DFT results

According to DFT (r2SCAN), CaYNi4 in F-43m (remark: the magnetic order is undecided) has a net moment of 0.05 μB per atom.